Calculated properties

Formula & System & Functional & Remark & ¹⁷⁷Hf isotropic hyperfine parameter a$_{iso}$ [MHz] & ¹⁷⁷Hf dipolar HFC A$_{dip}$ (A∥ = A$_{iso}$ + 2A_dip) [MHz] \\
\hline
ferroelectric orthorhombic hafnium dioxide & W substitutional on Hf (W$_{\mathrm{Hf}}$), charge -3, spin 1/2, about C1 symmetry, nucleus: Hf with 7 O at 2.05 to 2.25 Å, 3.62 Å from the atom with the most spin & PBEsol on HSE06 geometries & hardly checked against measurements for such a metal; the electron may be partly the host's own; the isotropic part lacks core polarization & 13.3 & 0.46 \\